First-principles data

DFT-PBEsol gives Co2 La4 Sn5 (space group C2/m) a density of states within about 0.4 eV of the Fermi level of 0.791 states/eV per atom.

DFT-PBEsol predicts that Ge1 Os1 Sc1 (space group P-62m) has a density of states within about 0.4 eV of the Fermi level of 0.292 states/eV per atom.

DFT-r2SCAN predicts that a neutral Pt vacancy in PtCu2Al2 (space group P3m1) (30-atom cell) has a density of states within about 0.4 eV of the Fermi level of 0.343 states/eV per atom.

DFT (LDA) predicts that a neutral Ge vacancy (site 2 of 4) in SnSi5C2Ge4 (space group P1) (24-atom cell) has a density of states within about 0.4 eV of the Fermi level of 0.223 states/eV per atom.

SCAN+rVV10 gives a neutral Mg-on-Ir antisite defect in Ir4 Mg8 Sr1 (space group I4/mmm) (52-atom supercell) a density of states within about 0.4 eV of the Fermi level of 0.573 states/eV per atom.

DFT (LDA) gives Al4 Mo2 Sc1 (space group I4/mmm) a density of states within about 0.4 eV of the Fermi level of 0.477 states/eV per atom.

HISS predicts that Bi substituting for Si (next to 1 Ir, 4 Ni and 4 Pd) in IrPdNi2Si2 (space group P4mm) (1 in 8) has a density of states within about 0.4 eV of the Fermi level of 0.208 states/eV per atom.

r2SCAN-L predicts that Li3 Nb4 O12 Sr1 (space group Im-3) has a density of states within about 0.4 eV of the Fermi level of 0.153 states/eV per atom.

HSE12 predicts that Cd replacing In in In1 Mg5 Zn2 (space group Fmmm) (1 of 4 replaced) has a density of states within about 0.4 eV of the Fermi level of 0.304 states/eV per atom.

BEEF-vdW predicts that Ti2Ta2Ru3Cu (space group R3m) has a density of states within about 0.4 eV of the Fermi level of 0.785 states/eV per atom.

DFT-PBEsol gives Mn1 V2 Zr1 (space group Immm) a density of states within about 0.4 eV of the Fermi level of 1.065 states/eV per atom, a shear modulus (Hill average) of 42.15 GPa, a Young's modulus (Hill average) of 117.0 GPa, a Poisson's ratio (Hill average) of 0.388, a longitudinal speed of sound in a polycrystal of 5.661 km/s and a transverse speed of sound in a polycrystal of 2.418 km/s.

SOGGA predicts that N replacing O in F3 Nb2 O2 (space group C2/c) (1 of 8 replaced) has a density of states within about 0.4 eV of the Fermi level of 0.352 states/eV per atom.